DFT results

Q: What does DFT (PBEsol) give for tetragonal TlSe (I4/mcm)?
A: The min. optical phonon freq. at Γ (imag. as negative) is 15.70 cm⁻¹.

Task: estimate the MACE-MPA-0 (machine-learned potential) result for Sn₂HgNa₆ (C2/m) (remark: doubtful: it relaxed to a cell whose proportions differ from the given one's by over 8%).
Answer: min. optical phonon freq. at Γ (imag. as negative) 28.65 cm⁻¹

Task: estimate the PET-MAD-S 1.6 (machine-learned potential) result for GaIn₂P₃ (Immm).
Answer: min. optical phonon freq. at Γ (imag. as negative) -98.17 cm⁻¹

Task: estimate the DFT (PBEsol) result for BiInTa₆ (Pm3̄).
Answer: min. optical phonon freq. at Γ (imag. as negative) 66.21 cm⁻¹

Task: estimate the hybrid DFT (HSE06) result for Al₄PtNiCo₂ (Pmm2) (remark: doubtful).
Answer: min. optical phonon freq. at Γ (imag. as negative) 98.35 cm⁻¹

Q: What does DFT (r2SCAN) give for PbCoMgLi (F4̄3m) (remark: doubtful)?
A: The min. optical phonon freq. at Γ (imag. as negative) is -164.3 cm⁻¹.

Q: What does PET-MAD-S 1.6+D3(BJ) (machine-learned potential) give for La₂MgTe₄ (R3̄m)?
A: The min. optical phonon freq. at Γ (imag. as negative) is 33.10 cm⁻¹.

Task: estimate the MACE-MPA-0 (machine-learned potential) result for Mn₅CrTi₆ (Cmmm).
Answer: min. optical phonon freq. at Γ (imag. as negative) 137.4 cm⁻¹

Task: estimate the MACE-MPA-0 (machine-learned potential) result for Fe₃Cr (R3̄m).
Answer: min. optical phonon freq. at Γ (imag. as negative) 142.6 cm⁻¹

Task: estimate the PET-OMat-S (machine-learned potential) result for In₄CdLi₃La₄Mg₄ (P4̄3m).
Answer: min. optical phonon freq. at Γ (imag. as negative) 38.18 cm⁻¹

Task: estimate the PET-MAD-S 1.6 (machine-learned potential) result for Pb₆GeSi₅ (P3m1).
Answer: min. optical phonon freq. at Γ (imag. as negative) 16.76 cm⁻¹

Q: What does DFT (r2SCAN) give for CoNbSi (F4̄3m) (at the lattice parameters of MoCoSi)?
A: The min. optical phonon freq. at Γ (imag. as negative) is 312.2 cm⁻¹.

Q: What does DFT (PBEsol) give for ZnHgS₂ (P6₃mc) (at the lattice parameters of HgZnSe₂)?
A: The min. optical phonon freq. at Γ (imag. as negative) is 28.18 cm⁻¹.

Q: What does r2SCAN+rVV10 give for Ga₂SeTe₂ (R3̄m) (remark: doubtful: it relaxed to a cell whose proportions differ from the given one's by over 8%)?
A: The min. optical phonon freq. at Γ (imag. as negative) is -99.96 cm⁻¹.

Q: What does rVV10 give for Ti₃S₄Te₂ (C2/m)?
A: The min. optical phonon freq. at Γ (imag. as negative) is 69.88 cm⁻¹.

Task: estimate the DFT (PBEsol) result for Rh₂CrMg (P4/mmm).
Answer: min. optical phonon freq. at Γ (imag. as negative) 142.6 cm⁻¹